Calculated properties

PBEsol predicts that Al2Ta (space group Fm-3m) has a near-Fermi-level density of states (DOS, window half-width ≈ 0.2 eV) of 1.056 states/eV per atom and an average Fermi velocity of 3.707 10⁵ m/s.